- CsCaBr3 (P63/mmc): PBEsol volume 36.3 Å³ per atom
- Hf2ZrTiSe8 (P-42m): PBE+U calculated smallest direct gap 0.417 eV
- N2OTiZr (Cm, No. 8), +1.6% strain applied along the [100] axis: PBEsol volume 10.9 Å³ per atom
- Al2BaO6Zr (R32, No. 155): LDA energy of formation -3.29 eV per atom
- alpha-H2LiN, under biaxial strain of -3% in the (110) plane: r2SCAN energy relative to the unstrained cell 3.019 meV/atom, mean in-plane stress, positive in tension -2.138 GPa
- ordered InP0.5As0.5 (P-4m2, No. 115): LDA (remark: without LO-TO splitting) top optical phonon 305 cm⁻¹
- WS2, sheet, +0.8% uniaxial strain in its plane, at right angles to a shortest lattice vector: GFN1-xTB (tight binding) lowest optical phonon at the zone centre (negative if imaginary) 306.0 cm⁻¹
- InNO4 (P3_221, No. 154), -2% strain applied along the [11-20] axis: SevenNet-0 (machine-learned potential) volume 11.0 Å³ per atom
- ordered Si0.5Ge0.5 (P3m1, No. 156), under biaxial strain of +1.5% in the (0001) plane: r2SCAN0 calculated band gap 1.84 eV [expt.: Si0.5Ge0.5 (alloy, amorphous): optical gap = 1.43 eV (film, hydrogenated a-Si,Ge:H, about 50 at.% Ge, magnetron sputtered, Tauc plot)]
- cubic perovskite CaCl3Cs (Pm-3m, No. 221), under biaxial strain of +1.5% in the (110) plane: PET-MAD-S 1.6+D3(BJ) (machine-learned potential) volume 31.6 Å³ per atom
- BiCuOS (P4/nmm, No. 129): LDA hole mass (harmonic mean over directions) 0.616 m_e
- CaMgOS (Cm): MACE-MPA-0+D3(BJ) (machine-learned potential) shear modulus (Hill average) 19.60 GPa, Young's modulus (Hill average) 53.04 GPa, highest zone-centre vibration of the computed cell 516.4 cm⁻¹, Poisson's ratio (Hill average) 0.353, longitudinal speed of sound in a polycrystal 5.814 km/s, transverse speed of sound in a polycrystal 2.774 km/s